DFT results

| formula | symmetry | system | functional | remark | result |
|---|---|---|---|---|---|
| InGaNSb | Pmm2, no. 25 | - | SevenNet-0 (machine-learned potential) | doubtful: it relaxed to a cell whose proportions differ from the given one's by over 8% | mean atomic volume 23 Å³/atom |
| ScAl2InO6 | R3, no. 146 | - | DFT (LDA) | - | formation energy -3.1 eV atom⁻¹ |
| Ba2HfZrO6 | P4/mmm, no. 123 | on the lattice of Sr2HfZrO6 | DFT-PBE | - | calculated lowest direct band-gap energy E_dir 3.558 eV |
| marcasite-type FeSe2 | Pnnm | - | DFT-r2SCAN | - | softest optical mode frequency at q = 0 (negative if unstable) 152.4 cm-1 |